Task: estimate the r2SCAN+rVV10 result for an unsupported 6-cation-layer HfO2 (100) slab cleaved from the antipolar Pbca phase (planes indexed in a 10.0 × 5.2 × 5.0 Å lattice, strained by -1.5% along both in-plane axes, bare surfaces) (remark: not checked against measurements).
Answer: magnitude of the lateral cation–anion polar displacement at the film's mid-thickness 0.043 Å and magnitude of the cation off-centring relative to the anions, perpendicular to the surface, at the centre of the film 0.002 Å

Q: What does r2SCAN+rVV10 give for a free-standing (001) film of 2 cation layers cut from monoclinic (P21/c) Hf0.5Zr0.5O2 (Hf and Zr in alternate planes, with 2 H2O taken up on each face per 27 Å² cell) (remark: not checked against measurements)?
A: The magnitude of the lateral cation–anion polar displacement at the film's mid-thickness is 0.029 Å and the magnitude of the cation off-centring relative to the anions, perpendicular to the surface, at the centre of the film is 0.011 Å.

Q: What does r2SCAN+rVV10 give for an unsupported (100) nanosheet comprising 6 cationic layers of orthorhombic Pbcn-ZrO2 (planes indexed in a 5.0 × 5.6 × 5.2 Å lattice, strained by +1.5% along both in-plane axes, bare surfaces) (remark: not checked against measurements; the Pbcn crystal isn't quite a minimum)?
A: The magnitude of the lateral cation–anion polar displacement at the film's mid-thickness is 0.022 Å and the magnitude of the cation off-centring relative to the anions, perpendicular to the surface, at the centre of the film is 0.000 Å.